[r²SCAN+rVV10] ZnSe (space group P63mc), (11-22) surface: surface formation energy = 0.63 J/m² [measured: ZnSe (F-43m): surface energy = 0.6 J/m² ((110) face, fracture energy, fracture experiments)]
[DFT (PBEsol)] Zr5CuIn3 (space group P-62m): magnetic moment = 0.00 Bohr magnetons per atom
[r²SCAN+rVV10] Cd3BeTe4 (space group I-42m): density = 5.73 g/cm3, signed distance to the hull of all other phases (positive above) = 15 meV/atom, cohesive energy E_c = 2.72 eV atom⁻¹
[derived from HSE06, and from the study of self-trapping (r²SCAN, with the carrier's self-interaction removed), with any spin-orbit correction] MgO (space group Fm-3m): calculated E_g (incl. any SOC shift) − STH level depth = 5.44 eV
[r²SCAN+D4] As2Se6S (space group C2/m): atomic volume = 22.6 Å3/atom
[r2SCAN meta-GGA] NdNiGe2 (space group Cmcm), neutral Ni vacancy (remark: 4f moments left out): net moment change per monovacancy (ΔM_vac) = 0.00 μB
[r2SCAN meta-GGA] Zr2PdAl2 (space group Pbam), non-spin-polarized: density = 6.17 g/cm3, cohesive energy E_c = 5.20 eV atom⁻¹, N(E_F) = 0.335 per eV per atom
[r2SCAN meta-GGA] Hf3SnN(011) slab (space group Cmcm): WF = 3.63 eV
[r²SCAN, against HSE06's band edges] HfZrO4 (space group P21/c), Zr on Hf's site: donor depth below E_c = 4.98 eV, defect acceptor level above the valence band edge = 4.95 eV, depth ΔE of the deepest defect level from the closer of E_c and E_v = 0.42 eV
[r²SCAN+rVV10] Cu2BeSiS4 (space group I-42m): density = 3.69 g/cm3, signed distance to the hull of all other phases (positive above) = 35 meV/atom, cohesive energy E_c = 4.37 eV atom⁻¹
[DFT (PBEsol)] URu2Zn (space group P4/mmm): average energy of a set of vacancies = 1.68 eV
[r²SCAN+U] ScVO3 (space group Ibca), (111) surface, on: cation (remark: with the H2O split): E_ads(H2O) on a metal or metalloid ion = -1.84 eV, ΔΔE_ads(CO − H2O) at a metal/metalloid ion site = 1.16 eV
[r²SCAN+U+rVV10] MgV5O10 (space group P1): atomic volume = 10.8 Å3/atom
[r2SCAN meta-GGA] Zr2AlC MAX phase (space group P6_3/mmc), dilute-limit Sn incorporation: solution energy of Sn on the Al site at saturation = -0.44 eV, change in supercell volume on replacing one aluminum atom with tin = 2.2 Å^3
[HSE06 hybrid DFT] CdAs2 (space group I4_122): calculated band gap = 0.94 eV [measured: band gap = 1.0 eV (tetragonal)]
[r²SCAN+D4] Zn2SeS (space group P-4m2): density = 4.81 g/cm3, signed distance to the hull of all other phases (positive above) = 10 meV/atom
[r2SCAN meta-GGA] Gd2W4O15(10-1) slab (space group P-1), on: anion: E_ads(H) on an anion = 0.16 eV
[DFT (PBEsol)] Heusler Mn2VGe (space group Fm-3m): ΔE_f = -0.31 eV atom⁻¹
[r2SCAN meta-GGA] GdHg2Sn (space group P4/mmm): atomic volume = 24.4 Å3/atom
[r²SCAN+rVV10] NaFePO4 (space group Pnma), (100) surface (remark: about 0.9 eV more on a face of like energy): semilocal electron affinity χ = E_vac − E_C = 2.62 eV, semilocal ionization energy = 3.78 eV
[r2SCAN meta-GGA] Ag5Au2Al (space group Pbam): ΔE_f = -0.10 eV atom⁻¹
[r2SCAN meta-GGA] Ta5GaSn2 (space group I4/mcm): magnetic moment = 0.00 Bohr magnetons per atom
[r²SCAN, without spin-orbit coupling, averaged at 300 K, over all directions] BaSb2O6 (space group P-31m): average effective mass of holes = 4.27 m0
[r2SCAN meta-GGA] Sc11Ga20MoO48 (space group F222): atomic volume = 10.7 Å3/atom